DFT results

amorphous 61.9Nb2O5·17.1La2O3·11.4Bi2O3·9.5SiO2 | r²SCAN+rVV10 (remark: a learned potential made the glass; this method failed its lab check; its conductivities tend to be low) | Allen-Feldman thermal conductivity (100 K): 0.357 W/(m K) | Allen-Feldman thermal conductivity (150 K): 0.480 W/(m K) | Allen-Feldman thermal conductivity (200 K): 0.569 W/(m K) | Allen-Feldman thermal conductivity (250 K): 0.633 W/(m K) | Allen-Feldman thermal conductivity (400 K): 0.741 W/(m K) | Allen-Feldman thermal conductivity (500 K): 0.775 W/(m K)
amorphous 94.2HfO2·5.8Y2O3 | r²SCAN+rVV10 (remark: a learned potential made the glass; this method failed its lab check; its conductivities tend to be low) | Allen-Feldman thermal conductivity (100 K): 0.426 W/(m K) | Allen-Feldman thermal conductivity (150 K): 0.592 W/(m K) | Allen-Feldman thermal conductivity (200 K): 0.718 W/(m K) | Allen-Feldman thermal conductivity (250 K): 0.809 W/(m K) | Allen-Feldman thermal conductivity (400 K): 0.956 W/(m K) | Allen-Feldman thermal conductivity (500 K): 1.00 W/(m K)
amorphous 48.6Al2O3·34.9La2O3·16.5ZrO2 | r²SCAN+rVV10 (remark: a learned potential made the glass; this method failed its lab check; its conductivities tend to be low) | Allen-Feldman thermal conductivity (100 K): 0.399 W/(m K) | Allen-Feldman thermal conductivity (150 K): 0.566 W/(m K) | Allen-Feldman thermal conductivity (200 K): 0.686 W/(m K) | Allen-Feldman thermal conductivity (250 K): 0.773 W/(m K) | Allen-Feldman thermal conductivity (400 K): 0.912 W/(m K) | Allen-Feldman thermal conductivity (500 K): 0.955 W/(m K)
a-Al0.77Si0.23O0.646N0.646 | r²SCAN+rVV10 (remark: a learned potential made the glass; this method failed its lab check; its conductivities tend to be low) | Allen-Feldman thermal conductivity (100 K): 0.538 W/(m K) | Allen-Feldman thermal conductivity (150 K): 0.871 W/(m K) | Allen-Feldman thermal conductivity (200 K): 1.13 W/(m K) | Allen-Feldman thermal conductivity (250 K): 1.32 W/(m K) | Allen-Feldman thermal conductivity (400 K): 1.64 W/(m K) | Allen-Feldman thermal conductivity (500 K): 1.75 W/(m K)
a-(HfO2)0.7(SiO2)0.3 | r²SCAN+rVV10 (remark: a learned potential made the glass; this method failed its lab check; its conductivities tend to be low) | Allen-Feldman thermal conductivity (600 K): 0.820 W/(m K)
a-Ge34Si31Se35 | r²SCAN+rVV10 (remark: a learned potential made the glass; this method failed its lab check; its conductivities tend to be low) | Allen-Feldman thermal conductivity (100 K): 0.201 W/(m K) | Allen-Feldman thermal conductivity (150 K): 0.223 W/(m K) | Allen-Feldman thermal conductivity (200 K): 0.233 W/(m K) | Allen-Feldman thermal conductivity (250 K): 0.238 W/(m K) | Allen-Feldman thermal conductivity (400 K): 0.244 W/(m K) | Allen-Feldman thermal conductivity (500 K): 0.246 W/(m K)
amorphous Si67La19Ti14 oxide | r²SCAN+rVV10 (remark: a learned potential made the glass; this method failed its lab check; its conductivities tend to be low) | Allen-Feldman thermal conductivity (600 K): 0.841 W/(m K)
a-Sb53Se47 | r²SCAN+rVV10 (remark: a learned potential made the glass; this method failed its lab check; its conductivities tend to be low) | Allen-Feldman thermal conductivity (600 K): 0.179 W/(m K)
amorphous 91.3HfO2·6.2SiO2·2.6Ta2O5 | r²SCAN+rVV10 (remark: a learned potential made the glass; this method failed its lab check; its conductivities tend to be low) | Allen-Feldman thermal conductivity (100 K): 0.399 W/(m K) | Allen-Feldman thermal conductivity (150 K): 0.548 W/(m K) | Allen-Feldman thermal conductivity (200 K): 0.663 W/(m K) | Allen-Feldman thermal conductivity (250 K): 0.747 W/(m K) | Allen-Feldman thermal conductivity (400 K): 0.885 W/(m K) | Allen-Feldman thermal conductivity (500 K): 0.928 W/(m K)
amorphous 41.8Ga2O3·58.2SnO2 | r²SCAN+rVV10 (remark: a learned potential made the glass; this method failed its lab check; its conductivities tend to be low) | Allen-Feldman thermal conductivity (600 K): 0.992 W/(m K)
a-Ge40Sb23Te37 | r²SCAN+rVV10 (remark: a learned potential made the glass; this method failed its lab check; its conductivities tend to be low) | Allen-Feldman thermal conductivity (600 K): 0.168 W/(m K)
amorphous 64.6TiO2·31.2HfO2·4.2Ta2O5 | r²SCAN+rVV10 (remark: a learned potential made the glass; this method failed its lab check; its conductivities tend to be low) | Allen-Feldman thermal conductivity (600 K): 1.13 W/(m K)
a-Si54N25H21 (at.%, 2.555 g/cm3) | r²SCAN+rVV10 (remark: a learned potential made the glass; this method failed its lab check; its conductivities tend to be low) | Allen-Feldman thermal conductivity (100 K): 0.401 W/(m K) | Allen-Feldman thermal conductivity (150 K): 0.566 W/(m K) | Allen-Feldman thermal conductivity (200 K): 0.675 W/(m K) | Allen-Feldman thermal conductivity (250 K): 0.748 W/(m K) | Allen-Feldman thermal conductivity (400 K): 0.863 W/(m K) | Allen-Feldman thermal conductivity (500 K): 0.900 W/(m K)
amorphous As23Ge5Se72 | r²SCAN+rVV10 (remark: a learned potential made the glass; this method failed its lab check; its conductivities tend to be low) | Allen-Feldman thermal conductivity (600 K): 0.149 W/(m K)
amorphous 97.4SiO2·2.6Al2O3 | r²SCAN+rVV10 (remark: a learned potential made the glass; the cells have voids; this method failed its lab check; its conductivities tend to be low) | Allen-Feldman thermal conductivity (600 K): 1.11 W/(m K)
amorphous In57Ga33Zn10 oxide | r²SCAN+rVV10 (remark: a learned potential made the glass; this method failed its lab check; its conductivities tend to be low) | Allen-Feldman thermal conductivity (100 K): 0.443 W/(m K) | Allen-Feldman thermal conductivity (150 K): 0.575 W/(m K) | Allen-Feldman thermal conductivity (200 K): 0.664 W/(m K) | Allen-Feldman thermal conductivity (250 K): 0.726 W/(m K) | Allen-Feldman thermal conductivity (400 K): 0.820 W/(m K) | Allen-Feldman thermal conductivity (500 K): 0.847 W/(m K)